Calculated properties

According to harmonic transition-state theory on r2SCAN+rVV10//rev-vdW-DF2, bond cleavage in CH₃CH(CH₃)OH* to yield CH₃CH(CH₂)OH* and H* on Ru(0001) with an acetylacetonate adlayer of 2.5 ligands nm⁻² (1.59 nm² cell, acac: acetylacetonate) (remark: the same calculation in rev-vdW-DF2 missed its lab check on clean surfaces' barriers; any barrier to entering the layer is left out; may be too fast, as any rise to the separated fragments isn't counted) has a log10 of the reaction probability per collision from the gas (300 °C, if the layer doesn't block it) of -3.9.